DFT results

Formula; Space group; System; Functional; c-axis lattice thermal conductivity at 300 K from the Boltzmann transport equation with HSE06 [W/m-K]
zircon ScVO₄; -; temperature: 300; HSE06; 3.49
Cd1 Hg1 Mg2 S4; I4̄2m, #121; temperature: 300; HSE06; 2.94